| Crystal | Space group | Method | Computed direct band gap [eV] |
|---|---|---|---|
| SiGe7 | P-43m | GW (G0W0 from PBEsol) | 0.917 |